Calculated properties

gaseous LuBr, name: lutetium monobromide; ωB97X-D3(BJ); Lu-Br distance: 2.515 Å